[r2SCAN+rVV10//rev-vdW-DF2] the reaction CH3OH* → CH3O* + H* on Rh(211) precovered with 1.7 (EtCp) per nm², 1.78 nm² cell (remark: the same calculation in rev-vdW-DF2 missed its lab check on clean surfaces' barriers; the slab's lower magnetic state isn't used; the clean surface's cell may differ in width): change in transition-state energy from the clean surface, with both energies relative to the gas = 0.12 eV
[r2SCAN+rVV10//rev-vdW-DF2] reaction Ru(EtCp)(dmpd)* → Ru(EtCp)* + dmpd* on Ru(10-15) precovered with 5.9 O per nm², 1.69 nm² cell, dmpd: 2,4-dimethylpentadienyl (remark: the same calculation in rev-vdW-DF2 missed its lab check on clean surfaces' barriers; the barrier may be far too high, as the path may not begin at the reactant's lowest pose; the layer rearranges into a higher form than its reference, and a lower one may exist; the search may have missed a lower arrangement of the layer; the clean surface was searched harder than the layer): change in transition-state energy from the clean surface, with both energies relative to the gas = 1.88 eV
[rev-vdW-DF2] the reaction AlH3(N(CH3)3)* → AlH3* + N(CH3)3* on Ir(111) precovered with 1.9 hfac per nm², 1.61 nm² cell, hfac: hexafluoroacetylacetonate (remark: this method missed its lab check on clean surfaces' barriers; the barrier may be too high, as the path starts above the reactants' lowest state; only an estimate, as no saddle converged; the clean surface's value is doubtful; the clean surface's cell may differ in width; further bonds break past the saddle): change in transition-state energy from the clean surface, with both energies relative to the gas = 0.14 eV
[r2SCAN+rVV10//rev-vdW-DF2] ALD surface step MoCl5* + Al* → MoCl4* + AlCl* on Mo(110) with 14.3 nm⁻² of preadsorbed Al, 1.12 nm² of surface per periodic cell (remark: the same calculation in rev-vdW-DF2 missed its lab check on clean surfaces' barriers; a lower path, on which other bonds change too, may exist; the clean surface's value is doubtful): change in transition-state energy from the clean surface, with both energies relative to the gas = 3.04 eV